Calculated properties

Task: estimate the rev-vdW-DF2 result for the reaction Ti(N(CH3)2)2Cl2* + Al(N(CH3)2)2* → Al(N(CH3)2)2Cl* + Ti(N(CH3)2)2Cl* on Al-terminated Al3Ti(110) (remark: this method missed its lab check).
Answer: activation barrier from the separately adsorbed reactants 0.94 eV

Task: estimate the r²SCAN+rVV10//rev-vdW-DF2 result for the reaction Rh(acac)2* + H* → Rh(acac)* + Hacac* on Al/Rh-terminated RhAl(110) (Hacac: acetylacetone (enol), acac: acetylacetonate) (remark: the same calculation in rev-vdW-DF2 missed its lab check; the barrier may be far too high, as the path may not begin at the reactant's lowest pose; only an estimate, as no saddle converged).
Answer: activation barrier from the separately adsorbed reactants 1.84 eV

Task: estimate the optB88-vdW//rev-vdW-DF2 result for the Langmuir–Hinshelwood reaction between Al(CH3CH(CH2)CH3)3* and NiCl2* yielding Al(CH3CH(CH2)CH3)3Cl* and NiCl* on the Al/Ni-terminated NiAl(110) slab (remark: the same calculation in rev-vdW-DF2 missed its lab check; DFT didn't follow the whole path).
Answer: activation barrier from the separately adsorbed reactants 0.59 eV

Q: What does rev-vdW-DF2 give for NH3* + F* → NH2* + HF* on Rh(111) (remark: this method missed its lab check; a lower minimum lies just before the saddle)?
A: The activation barrier from the separately adsorbed reactants is 0.67 eV.

Task: estimate the rev-vdW-DF2 result for the reaction cyclo[C(C(C)(CH))CHCHC(CH2)CHCH]* + O* → cyclo[C(C(C)2)CHCHC(CH2)CHCH]* + OH* on Ru(0001) (remark: this method missed its lab check).
Answer: activation barrier from the separately adsorbed reactants 1.57 eV

Task: estimate the RPBE//rev-vdW-DF2 result for the reaction Mo((CH3)3CN)2(N(CH3)2)2* + H* → Mo((CH3)3CN)2(N(CH3)2)* + HN(CH3)2* on Mo(110) precovered with 9.1 H per nm² (1.75 nm² cell) (remark: the barrier may be too low, as DFT didn't follow the whole path; DFT didn't follow the whole path).
Answer: activation barrier from the separately adsorbed reactants 1.27 eV

Q: What does optB88-vdW//rev-vdW-DF2 give for the reaction H2* + F* → HF* + H* on Si-terminated MnP-type RhSi(011) (axes b < a < c) (remark: the same calculation in rev-vdW-DF2 missed its lab check; a lower path, on which other bonds change too, may exist)?
A: The activation barrier from the separately adsorbed reactants is 1.61 eV.

Task: estimate the optB88-vdW//rev-vdW-DF2 result for WCl2* + H* → WCl* + HCl* on W(110) (remark: the same calculation in rev-vdW-DF2 missed its lab check; only an estimate, as no saddle converged).
Answer: activation barrier from the separately adsorbed reactants 2.72 eV

Task: estimate the optB88-vdW//rev-vdW-DF2 result for the reaction Ti(CH3CH(CH3)O)4* + H* → Ti(CH3CH(CH3)O)3* + CH3CH(CH3)OH* on Al-terminated γ-TiAl(110) (remark: the same calculation in rev-vdW-DF2 missed its lab check).
Answer: activation barrier from the separately adsorbed reactants 2.23 eV

Task: estimate the optB88-vdW//rev-vdW-DF2 result for the reaction of Al(CH3CH(CH2)CH3)3Cl* with Ta(CH3)3Cl* to form Al(CH3CH(CH2)CH3)2Cl* and Ta(CH3CH(CH2)CH3)(CH3)3Cl* on aluminum-terminated Al3Ta(110) (remark: the same calculation in rev-vdW-DF2 missed its lab check).
Answer: activation barrier from the separately adsorbed reactants 2.43 eV

Q: What does RPBE//rev-vdW-DF2 give for CHCCHC* + O* → CCHCC* + OH* on Ir(211)?
A: The activation barrier from the separately adsorbed reactants is 1.68 eV.

Task: estimate the RPBE//rev-vdW-DF2 result for the reaction iPr-amd* + HCOOH* → HiPr-amd* + HCOO* on Cu(111) (HiPr-amd: N,N'-diisopropylacetamidine, iPr-amd: N,N'-diisopropylacetamidinate).
Answer: activation barrier from the separately adsorbed reactants 0.50 eV

Q: What does optB88-vdW//rev-vdW-DF2 give for the reaction TaCl5* + Si* → TaCl4* + SiCl* on Si-terminated TaSi2(10-12) (remark: the same calculation in rev-vdW-DF2 missed its lab check; the barrier may be far too high, as the path may not begin at the reactant's lowest pose)?
A: The activation barrier from the separately adsorbed reactants is 0.99 eV.

Task: estimate the RPBE//rev-vdW-DF2 result for the reaction MoF6* + H* → MoF5* + HF* on Si-terminated tetragonal MoSi2(112) precovered with 7.3 H per nm² (1.24 nm² surface supercell) (remark: the surface itself rearranges; the layer rearranges into a higher form than its reference, and a lower one may exist; a ligand has nearly left the adsorbed molecule; a lower path, on which other bonds change too, may exist).
Answer: activation barrier from the separately adsorbed reactants 2.01 eV

Task: estimate the rev-vdW-DF2 result for CH2CH* + O* → CH2C* + OH* on Ni(111) (remark: this method missed its lab check).
Answer: activation barrier from the separately adsorbed reactants 1.08 eV

Q: What does rev-vdW-DF2 give for the reaction SiH4* + I* → SiH3* + HI* on Si-terminated ZrSi2(021) (axes c < a < b) (remark: this method missed its lab check)?
A: The activation barrier from the separately adsorbed reactants is 1.55 eV.